Simulation summary

Task: estimate the r2SCAN+rVV10 result for a surface Ru atom (bonded to 9 Ru, and to Ru of the adsorbate; level with the adsorbate-free surface's top heavy atom; one of 3 alike) beside intact adsorbed (benzene)(1,3-cyclohexadiene)ruthenium on clean Ru(0001) (coverage 0.99 per nm²) (remark: partly dissociated, with a bond stretched by over 18%).
Answer: d_min(Ru–Ru) 2.56 angstrom, longest Ru–Ru bond length 2.97 angstrom and Ru–Ru bond distance to the adsorbed species 2.42 angstrom